Calculations on GaBP2 (No. 115) (uniaxial strain ∥ [100]: -1.6%) with PBEsol+D3 (remark: doubtful: the gap is so narrow that the bands may be crossed or inverted) yield a calculated minimum direct band gap of 0.564 eV.
Calculations on WV2TaC4 (R3m) with optB88-vdW yield a density of states within about 0.2 eV of the Fermi energy of 0.431 states/eV per atom.
With DFT-LDA, we obtain for In2Ga4Sb5P (No. 8) (remark: doubtful: it includes the strain energy of another functional's geometry) a ΔE_mix vs. Cmc21 InGa2P3 and Cmc21 InGa2Sb3 of 27.98 meV atom⁻¹.
Calculations on niobium gallium carbide MAX phase with CHGNet 0.3.0 (machine-learned potential) (remark: without LO-TO splitting) yield a highest optical phonon frequency at Γ of 320 1/cm.
Calculations on MoRh2Al3 (No. 123) with PET-OMAD-S (machine-learned potential) yield a bulk modulus B of 188 GPa.
Calculations on Zr2Cu2Ag2InAl (P-4m2) with r²SCAN yield a cell volume per atom of 17 Å³/atom.
Calculations on Ca3MgO4 (No. 47) with r²SCAN yield a heat of formation of -3.1 eV/atom.
With r²SCAN, we obtain for ordered Ga2Te2.5Se0.5 (No. 1) a heat of formation of -0.5 eV/atom.
With r²SCAN, we obtain for monoclinic double perovskite Sr2CrSbO6 (No. 12) a net spin moment of 0.3 μ_B/atom.
With optB88-vdW, we obtain for MgFe2O3 (No. 12) (P = 1.5 GPa) (remark: not the ground state) a net spin moment of 0.0 μ_B/atom.
With r²SCAN, we obtain for ordered Mg0.5Zn0.25Cd0.25S (No. 82) a mass per unit volume of 3.273 g/cm^3, an avg. NN distance rNN of 2.399 Å, a lattice constant a of 5.641 Å, a unit cell dimension c of 11.31 Å and a mean bond length between the S site and its 4 nearest neighbours of 2.446 Å.
With SevenNet-0+D3(BJ) (machine-learned potential), we obtain for Ga2PbBr6 (No. 146) (-1.5% biaxial strain parallel to (0001)) a cell volume per atom of 32 Å³/atom.
With rev-vdW-DF2, we obtain for NaTlSeTe (I212121) (remark: doubtful: it includes the strain energy of another functional's geometry) a heat of formation of -0.4 eV/atom.
With GGA-PBEsol, we obtain for Sr2LaNi (No. 99) an elastic stiffness constant C13 of 13.19 GPa, an elastic stiffness constant C33 of 38.13 GPa, an elastic stiffness constant C44 of 7.98 GPa, a Drude ħω_p (rms average over x, y and z) of 2.639 eV, a ħω_p,ab of 2.673 eV and a c-axis unscreened plasma energy of 2.568 eV.
With GGA-PBEsol, we obtain for ordered Cs0.5K0.5CdAs0.25P0.75 (No. 8) (P = 1 GPa) a calculated E_gap of 0.3 eV.
Calculations on TiFeCoSi (No. 216) with vdW-DF-cx yield a cell volume per atom of 11 Å³/atom.